First-principles data

| crystal | case | method | remark | energy of the separated products relative to the separated reactants [eV] |
|---|---|---|---|---|
| a-HfO₂ (6.7 OH/nm²) | reaction O-H* + HfCl4 → O-HfCl3* + HCl at a full inhibitor layer of benzotriazole (bound by benzotriazole + OH* → C6H4N3* + H2O; 4.2 per nm²), less one molecule per cell,, 1.19 nm² cell | HSE06-D3(BJ)//r2SCAN+rVV10 | not checked against measurements; one patch of a glass that a learned potential made | -0.76 |